near-interface Ga vacancy in a pseudomorphic Al₀.₂₅Ga₀.₇₅N/GaN(0001) heterostructure, 3.6 Å into the GaN from interface 1, the Ga face, (0001), of GaN against Al0.25Ga0.75N, at a site bonded to 4 N | DFT-HSE06 (remark: one site in one model; the defect moves or rebonds away from this site; a broken-symmetry spin state; this method missed its lab check) | disproportionation energy U_eff for 2 D^q → D^(q+1) + D^(q−1), q = +2: 0.02 eV | disproportionation energy U_eff for 2 D^q → D^(q+1) + D^(q−1), q = +1: -0.23 eV
Mn at the Σ3 (110) twist grain boundary in bcc Mo, substituting for Mo, 1.19 solute atoms per nm² | DFT-r2SCAN (remark: the functionals differ on the solute's moment) | μ(Mn solute): 3.31 μ_B
amorphous In-Ga-Zn-O (In:Ga:Zn = 1:3:2), O atom (bonded to 1 In and 2 Ga; 3.39 Å from the defect) at interstitial H (charge -1; as a hydroxyl; nearest metals Ga at 2.3 Å, Zn at 2.5 Å, Zn at 3.0 Å, In at 3.2 Å and Zn at 3.4 Å) | DFT-r2SCAN (remark: not checked against measurements; a learned potential made the glass; metals trap two of the electrons, and in HSE06 such forms are almost never as stable as charge +1; without the cell's charged background, about 0.2 eV higher per unit of positive charge; with the core hole its sign may differ) | O 1s binding energy shift in the initial-state approximation, relative to the O mean in the pristine film: -0.27 eV | initial-state O 1s core-level binding energy shift relative to the same atom in the defect-free structure: -0.36 eV
α-cristobalite SiO2(101) with 4.9 single silanols per nm², Ge atom (in C10H28GeO2SbSi2; bonded to 2 O and Sb, and to O of the surface) of the adsorbed product of the step O-Ge(OEt)3* + Sb(SiMe3)3 → O-Ge(OEt)2(Sb(SiMe3)2)* + SiMe3(OEt) (earlier: Ge(OEt)4 binds at O-H and loses OEt as EtOH), coverage 0.61 per nm² | HSE06 ΔSCF on r²SCAN+rVV10 geometries (remark: not checked against measurements; a 3p hole stands in for the 3d one; the product may have lower forms; less sure, as electrons probably drifted into a level that the hole pulls down) | core-level Ge 3d5/2 binding-energy shift (relative to Ge bonded to 4 O in gaseous Ge(OEt)4): -0.16 eV
amorphous In-Ga-Zn oxide (In:Ga:Zn = 1:4:1), O atom (bonded to 2 Ga and 1 Zn; 3.75 Å from the defect) at an O vacancy holding two H (charge 0; as two H on metals; the missing O was bonded to 1 In, 1 Ga and 2 Zn; nearest metals Zn at 1.9 Å, Zn at 2.0 Å, In at 2.2 Å, Ga at 2.3 Å and Ga at 3.6 Å) | DFT-r2SCAN (remark: such values missed their lab check; a learned potential made the glass; includes a lasting rearrangement of the glass) | ¹⁷O quadrupolar coupling constant C_Q: 4.83 MHz | quadrupole asymmetry parameter η: 0.21
six-coordinate site of α-AlF₃(011̄2), reaction Al* + 3 F* + 3 SiH4(g) → Al vacancy + AlH3(g) + 3 SiH3F(g) at a top Al atom (originally bonded to 6 F), 1.92 nm² cell | rev-vdW-DF2//r²SCAN+rVV10 (remark: r2SCAN+rVV10 missed its lab check on which materials etch) | overall reaction energy per atom removed: 6.62 eV
Zr–O bond cleavage in Zr(OH)₃-OZr(OH)₃ (a cluster model of ZrO₂) by HF₂⁻ in aqueous solution, 2 further explicit waters, etchant at 1 mol/L, a path on which the metal first binds the new group | ωB97M-V/C-PCM//B3LYP-D4 (remark: this method missed its lab check; the metal has fewer neighbors than in many solids, so may react far more easily than its film; the metal may hold too few waters; ωB97M-V's barriers on metals are below measured ones; forms with a further bridge, which can be much lower, were left out) | ΔG‡(25 °C, largest rise from reactants or any earlier minimum): 66.4 kJ/mol | log10 of the per-bond transition state theory rate in s⁻¹ at 25 °C in 1 M etchant: 1.2
2H-WSe2 (P63/mmc) with Re on 3.12% of the W sites (5.0×10²⁰ cm⁻³), bulk layered crystal, periodic array of neutral dopants, at the undoped r2SCAN+rVV10 lattice, site symmetry mm2 | r²SCAN+rVV10 (remark: not checked against measurements; another form is close in energy, and other methods may prefer it) | mean normal strain (εxx + εyy + εzz)/3 on freeing the cell: -0.004 % | relative change in lattice parameter c on relaxing the cell: -0.031 % | basal-plane strain upon cell relaxation: 0.009 % | solute lattice expansion coefficient (linear strain per solute number density): -0.08 Å^3 | calculated strain-induced band-gap shift (dopant lattice strain only): -0.002 eV
Zr(NMe2)4 adsorbed on bare GaAs(110), coverage 0.74 per nm², intact | r²SCAN+rVV10 | shortest interfacial Zr-As bond, adsorbate Zr to substrate As: 2.88 Å | shortest interfacial N-Ga bond, adsorbate N to substrate Ga: 2.07 Å | largest change in Zr–N bond distance upon adsorption: 0.198 Å | largest change in C–N bond distance upon adsorption: 0.026 Å | largest change in C–H bond distance upon adsorption: 0.010 Å
zircon (ZrSiO₄), nearest-neighbor La_{Zr}–Hᵢ pair, in its lowest form at each charge | DFT-r2SCAN (remark: the pair may not be bound; not checked against measurements) | (2−/0) charge transition level above the VBM: 4.09 eV | rate of change with pressure of ET − EV for the (0/-2) level: 5 meV/GPa | pressure coefficient of the (0/-2) transition level relative to the conduction band, as depth below the CBM: 23 meV/GPa
SiC in No. 186, Cl_C at the Si-core 90° Shockley partial in the basal plane, 4H polytype, Burgers vector 1/3⟨1-100⟩, line along ⟨11-20⟩, glide plane (0001), core structure: glide set, with the double-period reconstruction, one defect per 12.3 Å of line | DFT-r2SCAN | d_min(Cl–X) in bulk, X = any neighboring atom, charge state +3: 2.28 Å | net charge on the chlorine atom from Löwdin population analysis, for the bulk defect with total charge +3: 0.12 e
GaN(0001) after 1.0 HCl per nm² adsorb on a surface having three Ga–NH₂ and one Ga–NH₃ per four top-layer Ga atoms, reaction HCl(g) → HCl(surface, split or whole), 1.05 nm² cell | RPBE//r²SCAN+rVV10 (remark: not checked against measurements; a rebuilt layer, which a real surface needn't reach; the polar slab has an unscreened field) | mean ΔE_rxn from zero up to this coverage: -1.03 eV
amorphous In-Ga-Zn-O (In:Ga:Zn = 5:1:6), In atom (bonded to 4 O; to 5 O without the defect; 2.41 Å from the defect) at an O vacancy holding one H (charge +1; as H on metal; the missing O was bonded to 3 In and 1 Zn; nearest metals Zn at 2.0 Å, In at 2.3 Å, In at 2.4 Å, In at 2.8 Å and In at 2.8 Å) | HSE06 on r²SCAN geometries (remark: such values missed their lab check, which had only other elements; a learned potential made the glass) | ¹¹⁵In NQCC (C_Q): 295 MHz
the reaction MoF6* + SiH3* → MoF5* + SiH3F* on Si-terminated Mo5Si3(110) | rev-vdW-DF2 (remark: this method puts whole depositions too far uphill) | reaction energy E_rxn, non-interacting separate adsorbates: -1.29 eV
aqueous H₃PO₄ cleavage of the B-N bond of the B(NH₂)₂-NHB(NH₂)₂ cluster, a model of boron nitride, 3 further explicit waters, etchant at 1 mol/L, associative path | ωB97M-V/SMD//B3LYP-D4 (remark: this method missed its lab check) | E_elec(RC) rel. to isolated reactants: -75.8 kJ/mol | ΔE_elec of TS1 (B–O formation, H transfer) vs. separated reactants: -57.6 kJ/mol | ΔE_elec of the first intermediate (adduct) vs. separated reactants: -147.5 kJ/mol | electronic energy of TS2 (H transfer) relative to the separated reactants: -114.4 kJ/mol | INT2 (adduct) electronic energy relative to infinitely separated reactants: -131.5 kJ/mol | electronic energy of the third saddle point (H transfer) relative to the separated-reactant limit: -110.3 kJ/mol
amorphous In-Ga-Zn-O (In:Ga:Zn = 2:3:1), Ga atom (bonded to 4 O; 3.62 Å from the defect) at an O vacancy holding one H (charge +1; as H on metal; the missing O was bonded to 3 In and 1 Ga; nearest metals In at 2.3 Å, In at 2.4 Å, Ga at 2.4 Å, In at 2.5 Å and Ga at 2.8 Å) | LAK on r²SCAN geometries (remark: such values missed their lab check; a learned potential made the glass) | nuclear quadrupole coupling constant C_Q of ⁷¹Ga: 15.6 MHz
glassy TiSi₂O₆, one triplet O2 molecule, at one cell's lowest site, centred 2.97 Å from the nearest atom of the undisturbed glass, closest contact O to O 2.94 Å, at rest | r²SCAN+rVV10 (remark: a learned potential made the glass; the search can miss sites where the gas takes an electron or reacts) | total Bader charge of the molecule: -0.01 e | molecular spin moment ratio μ_mol/μ_free: 0.99 | intramolecular bond distance: 1.225 Å | largest atomic displacement u_max (glass atoms only): 0.04 Å | E_strain (glass): 0.00 eV
fluorinated m-ZrO₂(1̄11) with 18.0 F/nm², reaction Zr* + 4 F* + HI(g) → Zr vacancy + ZrF3I(g) + HF(g) at a top Zr atom (originally bonded to 6 F; already out on the surface, 6.4 Å from its lattice site), in a rebuilt form of the surface, 1.33 nm² cell | r²SCAN+rVV10 (remark: this method missed its lab check on which materials etch; the surface has many rebuilt forms, and lower ones may exist; the surface is metastable, as it has a lower form) | overall reaction energy per atom removed: 2.83 eV
Rh (fcc) sigma-7 (321)[1̄11] symmetric tilt grain boundary with Zr solute, substituting for Rh 2.4 Å from the boundary plane, one solute atom per 0.81 nm² | DFT-r2SCAN (remark: this method missed its lab check) | energy change on moving the solute from a substitutional site in bulk Rh to the segregation site: -0.05 eV
amorphous In-Ga-Zn oxide (In:Ga:Zn = 4:1:1), In atom (bonded to 4 O and 2 H; to 5 O without the defect; 1.93 Å from the defect) at an O vacancy holding two H (charge 0; as two H on metals; the missing O was bonded to 3 In; nearest metals In at 2.1 Å, In at 2.2 Å, In at 2.2 Å, In at 3.0 Å and In at 3.4 Å) | HSE06 on r²SCAN geometries (remark: such values missed their lab check, which had only other elements; a learned potential made the glass) | ¹¹⁵In NQCC (C_Q): 312 MHz
gaseous TeO(OH)2, name: dihydroxooxotellurium | binary-encounter-Bethe (BEB) theory on G0W0 levels//ωB97X-D3(BJ) (remark: not checked against measurements) | electron-impact total ionization cross section (TICS) at 12 eV: 0.188 Å² | electron-impact total ionization cross section (TICS) at 15 eV: 1.11 Å² | electron-impact total ionization cross section (TICS) at 20 eV: 3.11 Å² | electron-impact total ionization cross section (TICS) at 30 eV: 6.11 Å² | electron-impact total ionization cross section (TICS) at 50 eV: 8.91 Å² | electron-impact total ionization cross section (TICS) at 70 eV: 9.74 Å²
reaction ZrF* + H* → Zr* + HF* on Al-terminated D023-ZrAl3(110) | harmonic transition-state theory on r²SCAN+rVV10//rev-vdW-DF2 (remark: the same calculation in rev-vdW-DF2 missed its lab check on barriers; the saddle is only one stage's, and another may be higher; DFT didn't follow the whole path) | log10(kf/s⁻¹) at 200 °C, per site at unit coverages: -16.5 | log10(kf/s⁻¹) at 300 °C, per site at unit coverages: -11.3 | log10(kf/s⁻¹) at 400 °C, per site at unit coverages: -7.7 | common logarithm of the rate constant of the back reaction in s⁻¹ per site, at 300 °C and unit coverages: 12.4
vapor-phase conversion of TaHF₄ and SiH₄ into TaH₂F₃ and SiH₃F by exchange of ligands | PBE0-D3(BJ)//ωB97X-D3(BJ) (remark: not checked against measurements) | molar reaction enthalpy ΔrH at T = 298 K: 64.9 kJ/mol
alpha-Al₂O₃ in No. 167, nearest-neighbor Zn_{Al}–Hᵢ pair, charge -1, spin 1/2, about C3 symmetry, nucleus: O with 4 Al at 1.82 to 2.03 Å, 4.27 Å from the atom with the most spin, mean of 3 alike | DD-PBE0 on HSE06 geometries (remark: this charge is never the stable one) | ¹⁷O isotropic hyperfine coupling constant: -1.93 MHz | anisotropic ¹⁷O hyperfine coupling constant b (A∥ = a + 2b): -0.43 MHz | ¹⁷O nuclear quadrupole coupling e²Qq/h: 2.21 MHz | spin density integrated over the atom's Voronoi cell: 0.002 electrons
non-crystalline In-Ga oxide of metal composition In:Ga = 1:1, O atom (bonded to 1 In and 2 Ga at 1.87 to 2.14 Å), defect-free, quenched sample 6 | HSE06 on r²SCAN geometries (remark: such values missed their lab check; a learned potential made the glass) | ¹⁷O quadrupolar coupling constant C_Q: 6.18 MHz
hydroxylated m-ZrO₂(1̄11) at a bridging OH coverage of 4.5 nm⁻², Cl atom (bonded to Si) of intact adsorbed SiH2Cl2, coverage 0.75 per nm² | r²SCAN on r²SCAN+rVV10 geometries (remark: at best metastable, as a reacted form is lower; a bond of the surface opens) | Bader charge on Cl in the ground state: -0.77 e | Bader charge of Cl with the core hole (hole charge included): 0.02 e | extra electrons in the adsorbate's Bader volumes with the core hole relative to the ground state (overestimate of charge transfer): 0.18
the reaction MoF6* → MoF5* + F* on Si-terminated tetragonal MoSi2(112) precovered with 6.5 CH3 per nm², 1.24 nm² cell | optB88-vdW//rev-vdW-DF2 (remark: the same calculation in rev-vdW-DF2 missed its lab check on clean surfaces' barriers; the layer has a lower arrangement that the search missed; the saddle has no imaginary mode on a rigid slab; the surface itself rearranges; the layer rearranges into a higher form than its reference, and a lower one may exist; may include a further rebuilding of the surface; any barrier to entering the layer is left out; the saddle is mainly another motion than the bond's breaking) | apparent activation energy relative to the gas-phase reactant: -0.69 eV
reaction Ni(CH3NC(CH3)NCH2)* → Ni* + CH3NC(CH3)NCH2* on Ni/Si-terminated NiSi(010) (axes b < a < c) | harmonic transition-state theory on rev-vdW-DF2 (remark: this method missed its lab check on barriers; the barrier may be far too high, as the top wasn't joined to the reactant; no saddle, as the path falls straight to the products) | log10 of the forward rate coefficient in s⁻¹ at 200 °C: 7.8 | log10 of the forward rate coefficient in s⁻¹ at 300 °C: 8.5 | log10 of the forward rate coefficient in s⁻¹ at 400 °C: 9.0 | common logarithm of the rate constant of the back reaction in s⁻¹ per site, at 300 °C and unit coverages: 8.5
wurtzite AlN (0001) slab model (space group P63mc, 7 cation layers, no substrate), 2×2 cell, with 3 × (OH⁻ added on the positive face and H⁺ added on the negative face), doped with 1 Y for Al per 33 Å² cell, dopants in the outermost cation layer at the polarization's positive face | r²SCAN on r²SCAN+rVV10 geometries (remark: not checked against measurements; includes a lasting rearrangement of the host) | solution energy (taking up rock-salt YN and giving off wurtzite AlN): -1.127 eV per Y
an adatom of Mg on free-standing monolayer 2H-MoSe2 | dielectric-dependent range-separated hybrid r²SCAN (remark: such values missed their lab check) | (1+/2+) charge transition level above the VBM: -0.19 eV | (1+/2+) charge transition level below the CBM: 2.62 eV | (+2/+1) transition level referenced to vacuum: -6.17 eV | (0/1+) charge transition level above the VBM: 1.36 eV | (0/1+) charge transition level below the CBM: 1.08 eV | (+1/0) transition level referenced to vacuum: -4.63 eV
uncoated beta-Mo₂N(001), ordered monolayer of the amine C18H39N (R-NH2 → RNH2*, R = octadecyl) | rev-vdW-DF2 (remark: not checked against measurements; r2SCAN+rVV10's magnetism here may be an artefact; the uncoated surface has a lower, rebuilt form; a small difference, which magnifies errors) | ΔE per added molecule (3.69 → 5.54 molecules/nm², ΔE < 0 favorable): -2.0 eV
clean Pt(111), band of the symmetric Pt-O stretch of O bonded to three Pt (mixed with the Pt-O stretch of O bonded to Pt and Ru; one mode per cell) at the reacting site after the step RuO4 → RuO3* + O*, 1.1 nm² cell | r²SCAN+rVV10 (remark: such values missed their lab check in r2SCAN+rVV10; the product may have lower forms) | harmonic wavenumber: 452 1/cm